DFT results

Calculations on NbLuO<sub>4</sub> (space group P-4m2) with r²SCAN (remark: doubtful) yield an electron effective mass of 0.67 mₑ. With revPBE, we obtain for AgTaO3 (space group Pm-3m) an electron effective mass of 0.34 mₑ. Calculations on AlGaSc<sub>2</sub>O<sub>6</sub> (space group R3) (-3% (0001) biaxial strain) with PBEsol (remark: doubtful) yield an electron effective mass of 2.26 mₑ. With RPBE, we obtain for Y9Sc2InN12 (space group C2/m) (+3% uniaxial strain along [001]) (remark: doubtful) an electron effective mass of 0.27 mₑ.